Computed values

When layered hexagonal phase of GaN containing strontium at 8.33% and tin at 8.33% of the cation sites, constrained to stay flat (unstressed, disorder represented by a single Ga40Sr4Sn4N48 quasirandom cell) is calculated with PBEsol (remark: not checked against measurements), the a-axis lattice constant is 3.425 angstrom and the lattice parameter c is 4.747 angstrom.

We ran CCSD(T)//ωB97X-D3(BJ) on dissociative electron attachment to gas-phase TaI2 yielding I⁻ and TaI (remark: not checked against measurements; a ground state's spin is unsure) and found that its thermodynamic threshold energy at 0 K is 1.06 eV.

When the reaction [C4H9O3P]H* + HfCp2Me2 → [C4H9O3P]Hf(C5H5)2Me* + CH4 (HfCp2Me2 = bis(cyclopentadienyl)dimethylhafnium) at a full inhibitor layer of butylphosphonic acid (bound by BuPO3H2 → PC4H10O3* + ½ H2; 5.4 per nm²), less one molecule per cell, on bare tungsten(110) (at a gas pressure of 10 Pa, in a 1.48 nm² simulation cell) is calculated with transition-state theory on rev-vdW-DF2//r²SCAN+rVV10 (remark: not checked against measurements; the reference layer relaxed to a lower form; with estimated vibrations), the log10 k_r (reverse reaction, k_r in s⁻¹) at 250 °C is 9.4 and the log10 of the reactive sticking probability at 250 °C is -22.7.

We ran HSE06//r²SCAN+rVV10 on the reaction H(surface) + HI(g) → I(surface) + H2(g) on Si(111):H, one H on each top Si atom, after substituting I for 0.9 H per nm² (1.15 nm² surface cell) (remark: r2SCAN+rVV10 missed its lab check on metals) and found that its coverage-averaged reaction energy, 0 → this coverage is -0.75 eV.

When O vacancy with added H near the amorphous HfO2/amorphous InGaZn4O7 interface (depth in a-InGaZn4O7 = 2.7 Å, relative to interface 1) is calculated with HISS (remark: one site in one model; includes a wider rearrangement of the stack; a lower structure may be missing; not checked against measurements), the binding energy of H relative to a free H atom (positive if bound), Fermi level at the CBM of amorphous InGaZn4O7 is 2.61 eV.

We ran PBEsol ΔSCF on r²SCAN+rVV10 geometries on a C atom (in C2H9N2Si; bonded to 3 H and Si; one of 2 alike) of the adsorbed product of the step O-SiMe2(NMe2)* + N2H4 → O-SiMe2(NHNH2)* + HNMe2 (earlier: SiMe2(NMe2)2 binds at O-H and loses NMe2 as HNMe2) on (101) face of alpha-cristobalite SiO2 carrying 4.9 hydroxyls per square nanometre as single silanols (surface coverage 0.61 nm⁻²) (remark: not checked against measurements; the product may have lower forms) and found that its C 1s CLS (ref.: C bonded to 3 H and 1 Si in BDMADMS gas) is 0.47 eV.

We ran r²SCAN on a Zn atom (with a share of the trapped electrons; neighbours O at 1.99, 2.04, 2.04 and 2.19 Å; nearest metal In at 2.67 Å; 2.19 Å from the defect) at an O vacancy holding one H (charge -1; as H on metal; the missing O was bonded to 2 In, 1 Ga and 1 Zn; nearest metals In at 2.1 Å, Ga at 2.1 Å, Zn at 2.2 Å, In at 2.3 Å and Zn at 3.3 Å) in amorphous InGaZnO4 (remark: not checked against measurements; a learned potential made the glass; it may ionize in a larger cell; metals trap two of the electrons, and in HSE06 such forms are almost never as stable as charge +1; without the cell's charged background, about 0.2 eV higher per unit of positive charge; with the core hole its sign may differ) and found that its initial-state Zn 1s core-level shift (CLS) from the mean Zn binding energy in the defect-free film is 0.22 eV and its change in the atom's initial-state Zn 1s binding energy on introducing the defect is 0.71 eV.

We ran PBEsol on L21 AlCu2Ti (remark: not checked against measurements) and found that its electron-phonon mass enhancement parameter λ is 0.282, its electron–phonon transport coupling parameter is 0.331 and its logarithmic average phonon frequency ω_log is 16.3 meV.